Computed values

compound	symmetry	system	method	remark	result
PtAl2	Fm-3m	0.2 at.% excess Pt	PBEsol + transition-state theory with r2SCAN vibrations	the same calculation in r2SCAN missed its lab check on diffusion in compounds; a lower path may exist	Arrhenius activation energy at 300 °C of the net-transport (not tracer) diffusivity of Al 1.82 eV; log10 of the net-transport (not tracer) diffusivity of Al in cm²/s at 100 °C -25.2; log10 of the net-transport (not tracer) diffusivity of Al in cm²/s at 300 °C -16.6; log10 of the net-transport (not tracer) diffusivity of Al in cm²/s at 400 °C -14.3
ZrO$_{2}$($\bar{1}$11) (monoclinic, fluorinated surface, 18.0 F/nm²)	-	reaction Zr(C2H5)2* + F* + C2H6(g) → Zr(C2H5)3* + HF(g) at a top Zr atom (originally bonded to already come out onto the surface, 6.4 Å from its site, and has 6 F), in a rebuilt form of the surface, 1.33 nm² cell	RPBE//r2SCAN+rVV10	not checked against measurements; includes a rearrangement of the surface; the surface has many rebuilt forms, and lower ones may exist; the surface is metastable, as it has a lower form	reaction energy of the ligand's uptake 2.32 eV
H-covered Ge(110) surface, apart from the reacting sites	-	reaction Si2H5* → SiH* + SiH4(g) (elimination from an adsorbed fragment; the group's SiH3 leaves with one of its own H atoms) at two bonded surface atoms (Ge-Si2H5 and Ge-H), 1.36 nm² cell	transition-state theory on HSE06-D3(BJ)//r2SCAN+rVV10	not checked against measurements; the products lie above the transition state	log10 of the rate constant of crossing the barrier in s⁻¹ (300 °C) -2.0; log10 of the rate constant of crossing the barrier in s⁻¹ (400 °C) 0.3; log10 of the rate constant of crossing the barrier in s⁻¹ (500 °C) 2.0
densified a-SiO$_{2}$	-	one HF molecule, at one cell's bottleneck, in a ring of 10 Si and 10 O atoms, centred 1.87 Å from the nearest atom of the undisturbed glass, closest contact H to O 1.58 Å, at the transition state	r2SCAN+rVV10	the glass is a bond-switching model	Bader charge of the molecule -0.05 e; bond length in the molecule 0.960 Å; largest displacement of an atom of the glass 0.61 Å; strain energy of the glass 0.67 eV
the gas-phase reaction PH2(NHMe) → PH2 + NHMe	-	-	a collision-limit estimate on r2SCAN-D4//PBE0-D3(BJ)	not checked against measurements	log10 of an upper bound on the high-pressure rate constant in s⁻¹ (200 °C) -11.6; log10 of an upper bound on the high-pressure rate constant in s⁻¹ (300 °C) -6.4; log10 of an upper bound on the high-pressure rate constant in s⁻¹ (400 °C) -2.7
an isolated pair of neutral O and Rb atoms	-	lowest electronic state found, classical scattering by the repulsive part of the potential, by centre-of-mass energy	scalar-relativistic Hartree-Fock	not checked against measurements	momentum-transfer cross section (at 100 eV) 2.65 Å²; momentum-transfer cross section (at 300 eV) 1.60 Å²; momentum-transfer cross section (at 1000 eV) 0.759 Å²; momentum-transfer cross section (at 3000 eV) 0.336 Å²
single gas-phase pair of neutral Sc and Sr atoms	-	lowest electronic state found, spin-unrestricted	scalar-relativistic MP2	less sure, as one determinant describes the pair poorly; unlike r2SCAN's	net number of unpaired spins (2.8 Å apart) 3
CH$_{3}$O(ads) → CH$_{3}$(ads) + O(ads) on the Rh(111) surface	-	-	harmonic transition-state theory on RPBE//rev-vdW-DF2	-	log10 of the forward rate constant in s⁻¹ (200 °C) -1.1; log10 of the forward rate constant in s⁻¹ (300 °C) 1.4; log10 of the forward rate constant in s⁻¹ (400 °C) 3.1; log10 of the backward rate constant in s⁻¹ (300 °C, per site at unit coverages) -0.3
V_O with added F near the a-HfO$_{2}$/a-InGa$_{3}$Zn$_{2}$O$_{8}$ interface	-	0.7 Å into the amorphous InGa3Zn2O8 from interface 1	HISS	one site in one model; a nearby site is lower; a lower state of another sort isn't counted; a lower structure may be missing; not checked against measurements	binding energy (positive if bound) relative to a free F atom (Fermi level at the VBM of amorphous InGa3Zn2O8) 1.20 eV; binding energy (positive if bound) relative to a free F atom (Fermi level at mid-gap of amorphous InGa3Zn2O8) 3.11 eV
the reaction CoCl* → Co* + Cl* on Si-terminated CoSi2(111) precovered with 2.7 Co per nm²	-	1.12 nm² cell	harmonic transition-state theory on RPBE//rev-vdW-DF2	the program warned about an electronic state	log10 of the forward rate constant in s⁻¹ (200 °C) 12.3; log10 of the forward rate constant in s⁻¹ (300 °C) 12.3; log10 of the forward rate constant in s⁻¹ (400 °C) 12.4; log10 of the backward rate constant in s⁻¹ (300 °C, per site at unit coverages) 12.6
the gas-phase ion-pair formation e⁻ + SnFCl3 → SnCl3⁺ + F⁻ + e⁻	-	-	B2GP-PLYP-D3(BJ)//ωB97X-D3(BJ)	not checked against measurements	thermochemical threshold energy at 0 K 9.86 eV
NH$_{2}$/NH-terminated amorphous Si$_{3}$N$_{4}$ (4.3 NH$_{2}$/nm², 4.3 NH/nm²)	-	reaction [C5HF6O2]* + HfCl4 → Cl* + [C5HF6O2]HfCl3 at a full inhibitor layer of hexafluoroacetylacetone (enol) (bound by Hhfac + NH2* → C5HO2F6* + NH3; 1.7 per nm²), 1.16 nm² cell	rev-vdW-DF2//r2SCAN+rVV10	not checked against measurements; its edge-sharing tetrahedra may be unusually reactive; one patch of a glass that a learned potential made; the slab has a lower form	transition-state energy (relative to the separated reactants) 1.02 eV; activation barrier (from the adsorbed state) 1.56 eV; reaction energy (from the separated reactants to the adsorbed products) -0.71 eV; reaction energy (from the separated reactants to the separated products) -0.11 eV